DFT results

Au2GeS3 [#44] by PBEsol -> D(E) averaged from about 0.2 eV below to about 0.2 eV above E_F 0.249 states/eV per atom, energy difference ΔE with respect to the Cc phase 25.90 meV per atom